First-principles data

CaZn2Si2 (I4/mmm, No. 139), at the r2SCAN equilibrium geometry; r²SCAN; areal ballistic conductance for transport normal to the (001) plane 0.233 ×10¹⁵ S/m²; areal ballistic conductance for transport normal to the (100) plane 0.305 ×10¹⁵ S/m²; areal ballistic conductance for transport normal to the (110) plane 0.295 ×10¹⁵ S/m²; areal ballistic conductance for transport normal to the (101) plane 0.301 ×10¹⁵ S/m²; areal ballistic conductance for transport normal to the (111) plane 0.294 ×10¹⁵ S/m²
NaTl (P63/mmc, No. 194), at the r2SCAN equilibrium geometry; HSE06; areal ballistic conductance for transport normal to the (0001) plane 0.0535 ×10¹⁵ S/m²; areal ballistic conductance for transport normal to the (10-10) plane 0.166 ×10¹⁵ S/m²; areal ballistic conductance for transport normal to the (11-20) plane 0.172 ×10¹⁵ S/m²; areal ballistic conductance for transport normal to the (10-11) plane 0.154 ×10¹⁵ S/m²
L12 LuGa3, at the r2SCAN equilibrium geometry; r²SCAN; areal ballistic conductance for transport normal to the (001) plane 0.822 ×10¹⁵ S/m²; areal ballistic conductance for transport normal to the (110) plane 0.822 ×10¹⁵ S/m²; areal ballistic conductance for transport normal to the (111) plane 0.807 ×10¹⁵ S/m²
fcc Pb; HSE06 (remark: not checked against measurements; the lattice has imaginary phonons at 295 K in one or more functionals); areal ballistic conductance for transport normal to the (001) plane 0.966 ×10¹⁵ S/m²; areal ballistic conductance for transport normal to the (110) plane 0.874 ×10¹⁵ S/m²; areal ballistic conductance for transport normal to the (111) plane 0.923 ×10¹⁵ S/m²; direction-averaged specific Sharvin conductance 0.921 ×10¹⁵ S/m²
L12 Pt3Ga, at the r2SCAN equilibrium geometry; LAK (remark: the lattice has imaginary phonons at 295 K in one or more functionals); areal ballistic conductance for transport normal to the (001) plane 0.691 ×10¹⁵ S/m²; areal ballistic conductance for transport normal to the (110) plane 0.667 ×10¹⁵ S/m²; areal ballistic conductance for transport normal to the (111) plane 0.685 ×10¹⁵ S/m²
MgAl2Si2 (P-3m1, No. 164), at the r2SCAN equilibrium geometry; r²SCAN; areal ballistic conductance for transport normal to the (0001) plane 0.114 ×10¹⁵ S/m²; areal ballistic conductance for transport normal to the (10-10) plane 0.105 ×10¹⁵ S/m²; areal ballistic conductance for transport normal to the (11-20) plane 0.105 ×10¹⁵ S/m²; areal ballistic conductance for transport normal to the (10-11) plane 0.109 ×10¹⁵ S/m²
CaPtGa (Pnma, No. 62), after r2SCAN structural relaxation, unit cell with b < a < c; HSE06; areal ballistic conductance for transport normal to the (111) plane 0.575 ×10¹⁵ S/m²
NiZnSb (F-43m); r²SCAN (remark: not checked against measurements); areal ballistic conductance for transport normal to the (001) plane 0.754 ×10¹⁵ S/m²; areal ballistic conductance for transport normal to the (110) plane 0.742 ×10¹⁵ S/m²; areal ballistic conductance for transport normal to the (111) plane 0.784 ×10¹⁵ S/m²; direction-averaged specific Sharvin conductance 0.761 ×10¹⁵ S/m²